Calculated properties

When a surface Si atom (bonded to Si and 2 Ge, and to C of the adsorbate; 0.7 Å below the adsorbate-free surface's top heavy atom) beside intact adsorbed CO on bare Si0.5Ge0.5(100), with buckled dimers (p(2×2)) (coverage 0.82 per nm²) is calculated with r2SCAN+rVV10 (remark: one random arrangement of the alloy), the interatomic distance between bonded Si atoms is 2.37 Å, the minimum Si–Ge bond length is 2.43 Å, the d_max(Si–Ge) is 2.53 Å and the Si–C bond length to the adsorbate is 1.84 Å.
When a surface Si atom (bonded to 3 Si, and to Si of the adsorbate; level with the adsorbate-free surface's top heavy atom) beside reacted SiH2 (turned into SiH3 (with H from the slab, on Si)) on Si(111) slab with every first-layer Si singly terminated by H (adsorbed at an areal density of 0.87/nm²) is calculated with r2SCAN+rVV10 (remark: other products may be lower), the interatomic distance between bonded Si atoms is 2.35 Å and the surface–adsorbate Si–Si bond distance is 2.34 Å.